Computed values

a free-standing (011) film of 8 cation layers cut from polar orthorhombic (Pca21) Hf0.5Zr0.5O2, polar axis c, Hf and Zr in alternate planes, with 1 × (O²⁻ added on the positive face and O²⁻ taken off on the negative face) per 37 Å² cell by HSE06 on r²SCAN+rVV10 geometries (remark: not checked against measurements) → energy of the parent bulk crystal relative to the bulk monoclinic (P21/c) phase 66.5 meV per cation
amorphous Ta$_2$O$_5$ surface model (OH coverage = 4.7 nm⁻²), band of the bend of OH bonded to two Ta (the higher in wavenumber of 2 such; one mode per cell), supercell cross-section 1.3 nm² by rev-vdW-DF2 (remark: such values missed their lab check in r2SCAN+rVV10; one small patch, and a learned potential made the glass) → wave number (harmonic) 938 1/cm